Simulation summary

1. tetragonal Ca2BeWN4 (space group I-4): r2SCAN+rVV10 net spin moment 0.00 μB per atom
2. cubic CsBiTh2O6 (space group Fm-3m): r2SCANh net spin moment 0.00 μB per atom